Calculated properties

- tetragonal AlMnRh$_{2}$ [P4/mmm]: r2SCAN maximum sphere-projected spin moment 3.97 Bohr magnetons
- Na3DyY2S6 [C2/m]: r2SCAN average volume per atom 23 Å3/atom
- monoclinic Y$_{6}$AsTe$_{2}$Se$_{3}$ [C2/m]: r2SCAN+rVV10 DOS at E$_{F}$ 0.38 per eV per atom
- monoclinic Re$_{3}$Cs$_{5}$S$_{7}$ [Cm]: r2SCAN+rVV10 average volume per atom 30 Å3/atom
- CsRb3Mg2Pb2 [Pm]: r2SCAN hull distance 3 meV per atom, energy of cohesion 1.73 eV per atom, crystallographic density D$_{x}$ 3.89 g/cm3, formation energy per atom including spin-orbit coupling -0.248 eV per atom
- tetragonal AmNaRb$_{2}$F$_{6}$ [I4/m]: r2SCAN magnetic moment 0.6 Bohr magnetons per atom
- rhombohedral Ga$_{2}$Au$_{2}$Mg$_{2}$Ca [R$\bar{3}$m]: r2SCAN magnitude of the Mg quadrupole coupling constant 0.443 MHz, position of the highest-frequency peak in the magnesium NQR spectrum 0.133 MHz, main component V$_{zz}$ of the EFG tensor at Ga 13.3 ×10²¹ V/m², η$_{Q}$(Ga) 0.00, magnitude of the Ga quadrupole coupling constant 55.1 MHz, position of the highest-frequency peak in the gallium NQR spectrum 27.6 MHz
- monoclinic Ta$_{2}$TiC$_{2}$ [C2/c]: r2SCAN C11 381 GPa, C12 169 GPa, C13 176 GPa, C22 355 GPa, C23 133 GPa, C33 413 GPa
- rhombohedral In$_{2}$Pt$_{7}$Ba$_{3}$ [R$\bar{3}$m]: r2SCAN (remark: metallic, and in good metals electrons carry most of the heat) K/μ 2.53, speed of sound (longitudinal) 3.52 km s⁻¹, transverse sound velocity 1.79 km s⁻¹, Debye-averaged speed of sound 2.01 km s⁻¹, T$_{D}$ 215 K, minimum lattice thermal conductivity 0.51 W m-1 K-1
- NaLuAs2O7 [C2]: r2SCAN main component V$_{zz}$ of the EFG tensor at Na 1.62 ×10²¹ V/m², η$_{Q}$(Na) 0.44, magnitude of the Na quadrupole coupling constant 4.07 MHz, position of the highest-frequency peak in the sodium NQR spectrum 2.10 MHz, main component V$_{zz}$ of the EFG tensor at Lu 5.07 ×10²¹ V/m², η$_{Q}$(Lu) 0.28
- monoclinic AgPdCa$_{2}$ [P2$_{1}$/m]: r2SCAN DOS at E$_{F}$ 0.41 per eV per atom
- KCuHgCl5 [C2/c]: r2SCAN+U+rVV10 magnetic moment 0.0 Bohr magnetons per atom
- rhombohedral NbTi$_{4}$La$_{3}$Ba$_{3}$O$_{18}$ [R3m]: r2SCAN nearest-neighbour Ti–O distance 1.83 Å, nearest-neighbour Nb–O distance 1.87 Å, nearest-neighbour La–O distance 2.43 Å, nearest-neighbour Ba–O distance 2.72 Å
- PdHfTe2 [P21/c]: r2SCAN+rVV10 mean Bader charge on palladium atoms -0.63 e, mean Bader charge on hafnium atoms 1.77 e, mean Bader charge on tellurium atoms -0.57 e
- orthorhombic Fe$_{3}$V$_{3}$Ta$_{6}$C$_{2}$ [Imm2]: r2SCAN Ta 5d partial density of states at the Fermi level per eV per Ta atom 0.50, V 3d partial density of states at the Fermi level per eV per V atom 0.82, Fe 3d partial density of states at the Fermi level per eV per Fe atom 0.46, C 2p partial density of states at the Fermi level per eV per C atom 0.095
- orthorhombic PtLa$_{3}$ [Cmcm]: r2SCAN calculated fundamental gap including spin–orbit effects 0.00 eV